Calculated properties

crystal; case; method; remark; energy of mixing from InAlSTe2 and ScAlSTe2 as such sheets [meV/atom]
ScIn2Al3S3Te6; sheet; GGA-PBE; doubtful: the cell and its end members may not have kept one structure; 9.677